Computed values

Q: What does HSE give for a thin (100)-oriented layer of PdAu2Sn6 (thickness t ≈ 10 Å (ordered-cell indices), In substitution at the outermost Sn sites)?
A: The calculated electronic band gap is 0.00 eV.

Task: estimate the TPSS result for a neutral missing S atom (site 3 of 3) in trigonal Cd5HgS3Se3 (space group P3m1, No. 156) (36-atom cell, μi = μi(pure element)) (remark: doubtful: it includes the strain energy of another functional's geometry).
Answer: ΔEf 2.53 eV

Task: estimate the HSE result for orthorhombic K2PdH3Br (space group Amm2, No. 38).
Answer: unit-cell parameter a 3.960 angstrom, b 9.450 angstrom, c lattice constant 7.448 angstrom, crystallographic density Dx 3.188 g/cm3, mean nearest-neighbour (NN) spacing 2.080 angstrom and mean nearest-neighbor distance dNN(Br) 2.591 angstrom

Q: What does r²SCAN give for the (100) surface of YCoSn (space group Pnma) (14.4 Å film)?
A: The mean nearest-neighbour (NN) spacing is 2.618 angstrom, the slab thickness between the outermost nuclei is 14.23 angstrom and the minimum nearest-neighbour distance is 2.473 angstrom.